Simulation summary

Zn2FeW (space group No. 123) (on the lattice of CrFeZn2) was studied in WC, where its density of states within about 0.2 eV of the Fermi level equals 0.796 states/eV per atom, its mean Fermi velocity equals 3.498 10⁵ m/s, its spin polarisation near the Fermi level equals -28.67 % and its largest spin moment on one atom equals 1.990 μB.

Within AM05, CuCoNb2 (space group No. 123) is found to have a density of states within about 0.2 eV of the Fermi level of 0.917 states/eV per atom, a mean Fermi velocity of 3.202 10⁵ m/s, a spin polarisation near the Fermi level of 5.44 % and a largest spin moment on one atom of 1.243 μB.

Within r²SCAN, Al3Cu3Pt2 (space group No. 187) is found to have a density of states within about 0.2 eV of the Fermi level of 0.435 states/eV per atom.

Within GGA-PBEsol, Mn2SSe (space group P-6m2) (remark: doubtful) is found to have a density of states within about 0.2 eV of the Fermi level of 0.188 states/eV per atom.

SnNbGe2 (space group P-4m2) was studied in GGA-PBE, where its density of states within about 0.2 eV of the Fermi level equals 0.771 states/eV per atom, its mean Fermi velocity equals 3.508 10⁵ m/s, its shear modulus (Hill average) equals 5.64 GPa, its Young's modulus (Hill average) equals 16.35 GPa, its elastic constant C11 equals 62.71 GPa and its elastic constant C12 equals 48.18 GPa.

Within r²SCAN, SnNiMn5Ge (space group No. 38) (-1% uniaxial strain along [001]) is found to have a density of states within about 0.2 eV of the Fermi level of 0.717 states/eV per atom, a spin polarisation near the Fermi level of -33.25 % and a largest spin moment on one atom of 3.243 μB.

Cu2VYSi4 (space group No. 99) was studied in optB88-vdW, where its density of states within about 0.2 eV of the Fermi level equals 0.396 states/eV per atom.

Within WC, GaCuSi (space group No. 129) (-4.5% biaxial strain in the (001) plane, other dimensions held) is found to have a density of states within about 0.2 eV of the Fermi level of 0.252 states/eV per atom.

Within GGA-PBE, L11 PdPt (space group No. 166) (-3% biaxial strain in the (0001) plane) is found to have a density of states within about 0.2 eV of the Fermi level of 1.752 states/eV per atom, a mean Fermi velocity of 3.535 10⁵ m/s, an energy relative to the unstrained cell of 31.37 meV/atom and a mean in-plane stress, positive in tension of -12.48 GPa.

Within r²SCAN, NiCoRuGe6 (space group No. 44) is found to have a density of states within about 0.2 eV of the Fermi level of 0.405 states/eV per atom.

Within GGA-PBEsol, rhombohedral Sb (space group R-3m) (+2.4% biaxial strain in the (0001) plane) (remark: doubtful: the k-mesh, or the interpolation on it, may be too coarse) is found to have a density of states within about 0.2 eV of the Fermi level of 0.093 states/eV per atom.

GaCuO2 (space group No. 194) (on the lattice of CuInO2) was studied in GGA-PBEsol (remark: doubtful), where its density of states within about 0.2 eV of the Fermi level equals 0.066 states/eV per atom.

Within GGA-PBE, VNa2F6 (space group No. 164) is found to have a density of states within about 0.2 eV of the Fermi level of 0.658 states/eV per atom, a spin polarisation near the Fermi level of 100 % and a largest spin moment on one atom of 0.963 μB.

Cr3B4 (space group Immm) (+2% biaxial strain in the (001) plane, other dimensions held) was studied in GGA-PBE, where its density of states within about 0.2 eV of the Fermi level equals 0.739 states/eV per atom, its energy relative to the unstrained cell equals 13.52 meV/atom and its mean in-plane stress, positive in tension equals 13.02 GPa.

Within GGA-PBEsol, Cu3Te2 (space group No. 99) (+4.5% biaxial strain in the (001) plane) is found to have a density of states within about 0.2 eV of the Fermi level of 0.464 states/eV per atom, an energy relative to the unstrained cell of 20.96 meV/atom and a mean in-plane stress, positive in tension of 3.698 GPa.

Within r²SCAN, Ti2SiGe (space group Immm) is found to have a density of states within about 0.2 eV of the Fermi level of 0.559 states/eV per atom and a mean Fermi velocity of 3.680 10⁵ m/s.

FeCoPdRu (space group Pmmm) was studied in GGA-PBEsol, where its density of states within about 0.2 eV of the Fermi level equals 1.278 states/eV per atom, its mean Fermi velocity equals 2.923 10⁵ m/s, its spin polarisation near the Fermi level equals 11.87 % and its largest spin moment on one atom equals 2.441 μB.

Within GGA-PBE, Pb3C2Ge (space group No. 119) (remark: doubtful) is found to have a density of states within about 0.2 eV of the Fermi level of 0.238 states/eV per atom.

Within vdW-DF-C09, PdCoNi6 (space group R-3m) is found to have a density of states within about 0.2 eV of the Fermi level of 1.626 states/eV per atom, a spin polarisation near the Fermi level of -68.32 % and a largest spin moment on one atom of 1.846 μB.

Within GGA-PBE, Re2YSiC (space group No. 63) (-2% biaxial strain in the (001) plane) is found to have a density of states within about 0.2 eV of the Fermi level of 0.467 states/eV per atom, an energy relative to the unstrained cell of 13.95 meV/atom and a mean in-plane stress, positive in tension of -7.246 GPa.

TaSi2C3 (space group No. 156) was studied in GGA-PBEsol, where its density of states within about 0.2 eV of the Fermi level equals 0.398 states/eV per atom.

Within SCAN, HfZr4C2N3 (space group R3m) (at 8 GPa) is found to have a density of states within about 0.2 eV of the Fermi level of 0.222 states/eV per atom.

ordered Hf1.5Zr1.5O (space group No. 5) was studied in GGA-PBEsol, where its density of states within about 0.2 eV of the Fermi level equals 0.652 states/eV per atom.

W3Mo2 (space group C2/m) (+1.5% shear strain between [001] and [010]) was studied in GGA-PBEsol, where its density of states within about 0.2 eV of the Fermi level equals 0.519 states/eV per atom, its energy relative to the unstrained cell equals 1.429 meV/atom and its shear stress equals 1.977 GPa.